adsorbed manganese cluster of 6 atoms on graphene, unreacted with the surface by r2SCAN+rVV10 (remark: this method missed its lab check; the flat form may be barely stable, or a saddle) => energy of the heaped or upright form less the flat-lying form -2.01 eV
a 4-atom Ir cluster on Mo(110), unreacted with the surface by RPBE (remark: the same calculation in r2SCAN+rVV10 missed its lab check) => energy of the heaped or upright form less the flat-lying form 2.30 eV
Ag_6 supported on non-terminated Si(100) with a p(2×2) buckled-dimer structure, unreacted with the surface by DFT (PBEsol) (remark: the same calculation in r2SCAN+rVV10 missed its lab check) => energy of the heaped or upright form less the flat-lying form 0.56 eV
Mo3 adsorbed on the fluorinated α-Al2O3(0001) surface with 15.3 bridging F atoms per nm², unreacted with the surface by r2SCAN+rVV10 (remark: this method missed its lab check; the flat form isn't level) => energy of the heaped or upright form less the flat-lying form -0.02 eV
4-atom silver nucleus on the clean TaC(100) surface, unreacted with the surface by r2SCAN+rVV10 (remark: this method missed its lab check) => energy of the heaped or upright form less the flat-lying form 0.53 eV
4-atom tantalum nucleus on the clean TiN(100) surface, unreacted with the surface by RPBE (remark: the same calculation in r2SCAN+rVV10 missed its lab check) => energy of the heaped or upright form less the flat-lying form 2.25 eV
5 Ta atoms clustered on an α-cristobalite SiO2(101) surface having 4.9 single surface hydroxyls (one OH per Si) per nm², unreacted with the surface by rev-vdW-DF2 (remark: the same calculation in r2SCAN+rVV10 missed its lab check; may include a change of the surface itself; rests on an intact structure that is metastable against reacting with the surface; the flat form may be barely stable, or a saddle; the flat form isn't level) => energy of the heaped or upright form less the flat-lying form -2.99 eV
adsorbed Mo3 cluster on the basal plane of monolayer 1T-HfS2, unreacted with the surface by DFT (PBEsol) (remark: the same calculation in r2SCAN+rVV10 missed its lab check; rests on an intact structure that is metastable against reacting with the surface) => energy of the heaped or upright form less the flat-lying form -0.23 eV
5-atom Cu cluster on bare Ta-terminated θ-TaN(0001), unreacted with the surface by DFT (PBEsol) (remark: the same calculation in r2SCAN+rVV10 missed its lab check; a larger cell may hold a lower, longer shape) => energy of the heaped or upright form less the flat-lying form 1.41 eV
supported cluster of 3 tungsten atoms on bare β-Si3N4(0001), unreacted with the surface by r2SCAN+rVV10 (remark: this method missed its lab check; the surface is metastable, as it has a lower form) => energy of the heaped or upright form less the flat-lying form 0.89 eV
2-atom iridium nucleus on the clean MgO(100) surface, unreacted with the surface by r2SCAN+rVV10 (remark: this method missed its lab check) => energy of the heaped or upright form less the flat-lying form 0.11 eV
Ta5 cluster on Cu(100), unreacted with the surface by DFT (PBEsol) (remark: the same calculation in r2SCAN+rVV10 missed its lab check) => energy of the heaped or upright form less the flat-lying form -0.35 eV
a 3-atom Co cluster on monolayer WSe2, unreacted with the surface by rev-vdW-DF2 (remark: the same calculation in r2SCAN+rVV10 missed its lab check; rests on an intact structure that is metastable against reacting with the surface) => energy of the heaped or upright form less the flat-lying form -0.60 eV
a 6-atom Sb cluster on a free monolayer of MoS2, with one top S in 16 missing, unreacted with the surface by r2SCAN+rVV10 (remark: this method missed its lab check; only one of the forms has an atom in the vacancy; the flat form isn't level) => energy of the heaped or upright form less the flat-lying form -3.64 eV
bismuth cluster (n = 6) on a bare monoclinic-phase HfO2(-111) substrate, unreacted with the surface by rev-vdW-DF2 (remark: the same calculation in r2SCAN+rVV10 missed its lab check; the flat form isn't level) => energy of the heaped or upright form less the flat-lying form -1.28 eV
2-atom tungsten nucleus on the clean GaN(10-10) surface, unreacted with the surface by r2SCAN+rVV10 (remark: this method missed its lab check; rests on an intact structure that is metastable against reacting with the surface) => energy of the heaped or upright form less the flat-lying form 2.39 eV